Simulation summary

compound, case, theory, remark, interatomic potential energy U(r) at r = 0.25 Å [eV], interatomic potential energy U(r) at r = 0.3 Å [eV], interatomic potential energy U(r) at r = 0.35 Å [eV], interatomic potential energy U(r) at r = 0.4 Å [eV], interatomic potential energy U(r) at r = 0.45 Å [eV], interatomic potential energy U(r) at r = 0.5 Å [eV]
isolated neutral H–B diatomic system, "most stable electronic state found, E = 0 for the dissociated atoms", scalar-relativistic PBE0, not checked against measurements, 112.5, 80.55, 58.64, 42.93, 31.35, 22.70